Within PBEsol, the (110) surface of LaPtAuGa2 in P4/nmm (8.7 Å film) is found to have a WF of 3.99 eV.